First-principles data

r2SCAN predicts that Ga3Pd4Sr2Si (space group P-4m2, #115) has an electron occupation of the 4d subshell per palladium atom of 9.3, a Pd 4d-band center vs. EF (occupied states) of -3.48 eV, an electron occupation of the 4s subshell per gallium atom of 1.4, a Ga 4s-band center vs. EF (occupied states) of -6.48 eV, an electron occupation of the 4p subshell per gallium atom of 2.2 and a Ga 4p-band center vs. EF (occupied states) of -2.72 eV. r2SCAN predicts that Ni13Nd3B2 (space group P6/mmm, #191) has an electron occupation of the 5d subshell per neodymium atom of 2.5, a Nd 5d-band center vs. EF (occupied states) of -2.94 eV, an electron occupation of the 3d subshell per nickel atom of 8.8, a Ni 3d-band center vs. EF (occupied states) of -2.02 eV, an electron occupation of the 2p subshell per boron atom of 2.6 and a B 2p-band center vs. EF (occupied states) of -4.32 eV.